{"formula": "C4HBr2NO2", "sg": "P21/c, #14", "xc": "r²SCAN+rVV10", "nearest-neighbour H–N distance [angstrom]": 1.02, "nearest-neighbour C–O distance [angstrom]": 1.21, "first-neighbor distance r(C–C) [angstrom]": 1.34, "nearest-neighbour C–Br distance [angstrom]": 1.84}
{"formula": "Ti4ZnGa5", "sg": "P4/m, #83", "xc": "DFT-r2SCAN", "per-atom electron population of the occupied Ti(3d) states": 3.0, "occupied Ti 3d band center relative to the Fermi level [eV]": -1.49, "per-atom electron population of the occupied Zn(3d) states": 9.9, "occupied Zn 3d band center relative to the Fermi level [eV]": -7.38, "per-atom electron population of the occupied Ga(4s) states": 1.1, "occupied Ga 4s band center relative to the Fermi level [eV]": -6.64}
{"formula": "C10H19Cl2N5O2", "sg": "P-1, #2", "xc": "r²SCAN+rVV10", "per-atom electron population of the occupied N(2p) states": 3.7, "nitrogen 2p band centre (filled states only, valence band top at zero) [eV]": -5.94, "per-atom electron population of the occupied Cl(3p) states": 5.7, "chlorine 3p band centre (filled states only, valence band top at zero) [eV]": -0.53}
{"formula": "La3OS3", "sg": "Pnma, #62", "xc": "r²SCAN shifted to the HSE06 gap", "refractive index na at 589 nm": 2.09, "index of refraction along b at a wavelength of 589 nm": 1.93, "nc(589 nm)": 1.80}
{"formula": "Mg4Ag5Au", "sg": "C2/m, #12", "xc": "DFT-r2SCAN", "per-atom electron population of the occupied Ag(4d) states": 9.9, "occupied Ag 4d band center relative to the Fermi level [eV]": -5.21, "per-atom electron population of the occupied Au(5d) states": 9.8, "occupied Au 5d band center relative to the Fermi level [eV]": -4.94}
{"formula": "Sb2Se3", "sg": "Fdd2, #43", "xc": "r²SCAN+rVV10", "average net Bader charge per Sb atom [e]": 0.97, "average net Bader charge per Se atom [e]": -0.64}
{"formula": "Ca2Zn3Ga4Al", "sg": "P-4m2", "xc": "DFT-r2SCAN", "per-atom electron population of the occupied Al(3p) states": 2.4, "occupied Al 3p band center relative to the Fermi level [eV]": -3.81}
{"formula": "Tl2UO2S2", "sg": "C2/m, #12", "xc": "r²SCAN+rVV10", "nearest-neighbour U–O distance [angstrom]": 1.82, "nearest-neighbour U–S distance [angstrom]": 2.72, "nearest-neighbour Tl–O distance [angstrom]": 2.84}
{"formula": "BaCuZnGa", "sg": "R3m, #160", "xc": "DFT-r2SCAN", "Cu NQCC (absolute value) [MHz]": 34.2, "highest NQR transition frequency for Cu [MHz]": 17.1, "electric field gradient Vzz at Zn [×10²¹ V/m²]": 8.30, "Zn-site field-gradient asymmetry parameter": 0.00, "Zn NQCC (absolute value) [MHz]": 24.5, "highest NQR transition frequency for Zn [MHz]": 7.35}
{"formula": "CuIrSiS4", "sg": "Imma", "xc": "DFT-r2SCAN", "bulk modulus B0 [GPa]": 118}
{"formula": "Sc2AuZn", "sg": "Fm-3m, #225", "xc": "DFT-r2SCAN", "CIELAB lightness": 67, "CIE a*": 4, "CIE 1976 b* coordinate": -2, "chroma (C*ab)": 4}
{"formula": "TaPd6Cu5", "sg": "Cmmm, #65", "xc": "DFT-r2SCAN", "unscreened plasma frequency [eV]": 4.24, "rms band velocity at the Fermi level [×10⁵ m/s]": 5.69, "ρλ [×10⁻¹⁶ Ω m²]": 17.0, "plasma frequency along the direction where it is lowest [eV]": 3.25, "Drude plasma energy (maximum over directions) [eV]": 4.76, "ρλ product along the best axis [×10⁻¹⁶ Ω m²]": 14.2}
{"formula": "Zr3V4Fe2", "sg": "P-1, #2", "xc": "DFT-r2SCAN", "nearest-neighbour V–Fe distance [angstrom]": 2.54, "first-neighbor distance r(Fe–Fe) [angstrom]": 2.55, "nearest-neighbour Zr–Fe distance [angstrom]": 2.95, "nearest-neighbour Zr–V distance [angstrom]": 2.95}
{"formula": "RbCo2SbBr8", "sg": "R-3, #148", "xc": "DFT-HSE06", "largest sphere-integrated Co moment magnitude [μB]": 2.58}
{"formula": "Ti3Nb3Sb2", "sg": "R32, #155", "xc": "DFT-r2SCAN", "CIELAB lightness": 80, "CIE a*": 0.00, "CIE 1976 b* coordinate": 3, "chroma (C*ab)": 3}
{"formula": "Ag2TcCl6", "sg": "R-3, #148", "xc": "r²SCAN+rVV10", "electron effective mass [m_e]": 2.80}